## low-density non-crystalline InGaZnO₄ (mass density 5.53 g/cm³), O atom (of a hydroxyl; neighbours Ga at 1.87 Å (which has 4 O), In at 2.22 Å (6 O); H at 0.980 Å; 0.98 Å from the defect) at interstitial H (charge +1; as a hydroxyl; nearest metals Ga at 2.4 Å, In at 2.7 Å, Ga at 2.8 Å, Zn at 2.9 Å and Ga at 2.9 Å)
r2SCAN with a full core hole results
remark: such values missed their lab check; a learned potential made the glass
O K-edge XAS onset shift vs. the same atom in the defect-free structure: 1.81 eV
centre-of-gravity shift of the O K-edge absorption spectrum with respect to the same atom in the defect-free cell: 0.69 eV

## amorphous indium-gallium oxide (1:1 In:Ga), O atom (neighbours Ga at 1.83 Å (which has 4 O), Ga at 1.92 Å (4 O), In at 2.12 Å (5 O); 3.94 Å from the defect) at an O vacancy (charge +2; the missing O was bonded to 1 In and 2 Ga; nearest metals Ga at 1.7 Å, Ga at 1.8 Å, In at 2.1 Å, Ga at 3.0 Å and Ga at 3.2 Å)
LAK with a full core hole on r2SCAN geometries results
remark: such values missed their lab check; a learned potential made the glass
O K-edge XAS onset shift vs. the same atom in the defect-free structure: 0.38 eV
centre-of-gravity shift of the O K-edge absorption spectrum with respect to the same atom in the defect-free cell: -0.33 eV